DFT results

a single Al adatom on monolayer 1T-SnS2, unreacted with the surface; r2SCAN+rVV10 (remark: this method missed its lab check; the intact adatom is only metastable); energy gain on adsorption of an isolated atom, E(slab) + E(free atom) − E(adatom/slab) 2.43 eV